DFT results

| formula | space group | system | functional | remark | result |
|---|---|---|---|---|---|
| intermetallic La$_2$Pd$_6$Sn | #147 | neutral Pd self-interstitial, supercell size: 27 atoms, reference: pure elements | DFT-PBEsol | - | E$_f$ 1.0 eV |
| Sr2TiTaO6 | Fm-3m | La substituting for Sr, 1 in 8 | PET-OMAD-S (machine-learned potential) | - | ΔE$_{sub}$ 1.9 eV |
| intermetallic Mg$_4$Pd$_5$Bi$_4$ | #160 | neutral Mg-site vacancy (11-fold site), 52 atoms/cell | DFT-PBEsol | - | density of electronic states g(E) within roughly 0.4 eV on either side of the Fermi level 0.373 states/eV per atom |
| intermetallic V$_3$W$_3$Cr$_2$ | - | slab model of the (010) surface, ~8 Å thick ({110} of the parent tetragonal lattice), outermost V replaced by Mo | HSE12s | - | vacuum work function 4.9 eV |
| AgAuAl$_2$STe$_3$ | #1 | - | DFT-HSE06 | doubtful: it includes the strain energy of another functional's geometry | formation energy referenced to the P1 phases of Ag$_2$Al$_2$STe$_3$ and Au$_2$Al$_2$STe$_3$ -0.486 meV/atom |
| (101)-oriented intermetallic CaCu$_4$Zn$_4$ surface | #87 | 7.6 Å thick film | r²SCAN+D3(BJ) | - | surface energy γ 1.5 J/m² |
| SrVZnF$_6$ (strontium vanadium zinc fluoride) | #149 | (11$\bar{2}$0) surface plane, 10.8 Å thick film | HISS | - | E$_{vac}$ − E$_{CBM}$ 2.0 eV |
| PtPdAgB (platinum palladium silver boride) | #160 | (11$\bar{2}$0) surface plane, 6.1 Å thick film | DFT-HSE06 | doubtful | density of electronic states g(E) within roughly 0.2 eV on either side of the Fermi level 0.188 states/eV per atom |